tetragonal Ni2YSiP(100) surface (I4mm), 3.9 Å slab
functional: vdW-DF-cx
remark: doubtful
vacuum work function: 3.90 eV

Ti2Pt3Zn2 (R-3m), (0001) surface, 13.2 Å film
functional: hybrid DFT (HSE06)
vacuum work function: 4.42 eV

rhombohedral NiPd2Ge4(11-20) surface (R-3m), 5.8 Å slab
functional: DFT (PBEsol)
vacuum work function: 4.70 eV

Y2Cr2C3 (C2/m), (010) surface, 6.7 Å film
functional: DFT (r2SCAN)
vacuum work function: 3.53 eV

orthorhombic Pt3Sb2(110) surface (Ibam), 11.1 Å slab
functional: DFT (r2SCAN)
vacuum work function: 4.56 eV

Fe6MgGe4, thin (0001)-oriented layer, around 13 Å in thickness, indices relative to the ordered structure's axes, outermost Ge exchanged for Pb
functional: hybrid DFT (HSE06)
remark: doubtful
vacuum work function: 4.43 eV

W3MoC4, (100) film, about 7 Å thick ({11-20} on the underlying hexagonal axes)
functional: DFT (r2SCAN)
vacuum work function: 4.59 eV

MoCuO4-III(001) surface, 5.8 Å slab
functional: DFT (PBEsol)
remark: not the ground state
vacuum work function: 6.63 eV

tetragonal PtY5S4(100) surface (I4/mmm), 3.9 Å slab
functional: hybrid DFT (HSE06)
vacuum work function: 3.01 eV

CaScSe2 (P4/nmm), (100) surface, 6.0 Å film
functional: hybrid DFT (HSE06)
vacuum work function: 2.90 eV

orthorhombic Pd2B(001) surface (Pnnm), 7.8 Å slab
functional: DFT (PBEsol)
vacuum work function: 5.08 eV

MgLaAg2 (P63/mmc), (10-10) surface, 8.3 Å film
functional: WC
vacuum work function: 2.75 eV

PtPdCu2 (Fm-3m), (110) surface, 4.2 Å film
functional: DFT (PBEsol)
vacuum work function: 5.30 eV

monoclinic Sn2Ag3Au4(110) surface (C2/m), 7.7 Å slab
functional: r2SCAN+D3(BJ)
vacuum work function: 4.54 eV

Pd2PtTe6, thin (11-20)-oriented layer, ~10 Å thick ({10-10} of the parent hexagonal lattice), outermost Te replaced by Se
functional: vdW-DF3-opt2
vacuum work function: 5.48 eV

AlB2-type YB2(10-11) surface, 15.9 Å slab
functional: hybrid DFT (HSE06)
vacuum work function: 3.21 eV

tetragonal SnGaPd2Sr(100) surface (P4/nmm), 9.2 Å slab
functional: DFT (r2SCAN)
vacuum work function: 3.72 eV

monoclinic V5TaC4(100) surface (C2/m), 18.4 Å slab
functional: DFT (r2SCAN)
vacuum work function: 4.39 eV

WNi3 (I4/mmm), (100) surface, 5.3 Å film
functional: optB86b-vdW
vacuum work function: 4.99 eV

tetragonal GaAgAu2Ba(100) surface (I-4m2), 4.4 Å slab
functional: DFT (r2SCAN)
vacuum work function: 2.90 eV

orthorhombic Zn5FeSc6(001) surface (Immm), 20.6 Å slab
functional: hybrid DFT (HSE06)
vacuum work function: 3.79 eV

orthorhombic CuZrLa(001) surface (Cmcm), 7.4 Å slab
functional: DFT (r2SCAN)
vacuum work function: 3.46 eV

hexagonal VNb2TaN4(11-20) surface (P-6m2), 7.2 Å slab
functional: DFT (PBEsol)
vacuum work function: 4.13 eV

SrZrPt2 (P4/mmm), (110) surface, 9.6 Å film
functional: rMS-RPBEl
vacuum work function: 2.75 eV

orthorhombic In5TaTi6(010) surface (Cmmm), 6.6 Å slab
functional: hybrid DFT (HSE06)
vacuum work function: 4.41 eV

hexagonal Sn3Pd3Mg2(11-20) surface (P63/mcm), 7.9 Å slab
functional: DFT (r2SCAN)
vacuum work function: 4.64 eV

HfGe, thin (001)-oriented layer, thickness ~10 Å, Si replacing the outermost Ge atoms
functional: DFT (PBEsol)
vacuum work function: 3.69 eV

ZrHfCSi, thin (110)-oriented layer, around 12 Å in thickness, indices relative to the ordered structure's axes, outermost Si exchanged for Ti
functional: DFT (r2SCAN)
remark: doubtful
vacuum work function: 3.28 eV

tetragonal GaZn4Ba5(110) surface (P4/mmm), 11.3 Å slab
functional: hybrid DFT (HSE06)
vacuum work function: 2.45 eV

tetragonal GaZn4Au(110) surface (P4/mmm), 7.3 Å slab
functional: DFT (PBEsol)
vacuum work function: 4.47 eV

InLaMgSr, thin (110)-oriented layer, ~14 Å thick
functional: DFT (r2SCAN)
vacuum work function: 3.17 eV

orthorhombic IrCaO3(110) surface (Cmcm), 6.0 Å slab
functional: DFT (PBEsol)
vacuum work function: 4.53 eV